DFT results

rev-vdW-DF2 predicts that the step HCOOH* + F* → HCOO* + HF* on Mo(110) with a preadsorbed F coverage of 10.7 nm⁻² (supercell area of 1.12 nm²) (remark: this method missed its lab check on clean surfaces' barriers; an adsorbed state may be short-lived; the layer rearranges into a higher form than its reference, and a lower one may exist; the layer has a lower arrangement that the search missed) has an activation barrier for the back reaction starting from separately adsorbed products of 0.38 eV.
r2SCAN+rVV10//rev-vdW-DF2 predicts that H2(ads) → 2 H(ads) on Cp-covered Ru(0001) (2.5 Cp nm⁻²) (supercell area of 1.59 nm²) (remark: the same calculation in rev-vdW-DF2 missed its lab check on clean surfaces' barriers; the top lies below the separated reactants or products) has an activation barrier for the back reaction starting from separately adsorbed products of 1.10 eV and an energy of the activated complex relative to the reactant in the gas phase of -0.64 eV.
r2SCAN+rVV10//rev-vdW-DF2 gives the formation of 2 H* from surface-bound H2 on the (111) facet of Rh with an adlayer of 1.3 acetylacetonate ligands per nm² (1.57 nm² cell, acac: acetylacetonate) (remark: the same calculation in rev-vdW-DF2 missed its lab check on clean surfaces' barriers; the slab's lower magnetic state isn't used) an activation barrier for the back reaction starting from separately adsorbed products of 0.63 eV and an energy of the activated complex relative to the reactant in the gas phase of -0.62 eV.
optB88-vdW//rev-vdW-DF2 predicts that the reaction CuCl* → Cu* + Cl* on Al-terminated θ-CuAl2(001) precovered with 2.7 Al per nm² (1.46 nm² cell) (remark: the same calculation in rev-vdW-DF2 missed its lab check on clean surfaces' barriers; the saddle has no imaginary mode on a rigid slab) has an activation barrier for the back reaction starting from separately adsorbed products of 0.37 eV and an energy of the activated complex relative to the reactant in the gas phase of -3.82 eV.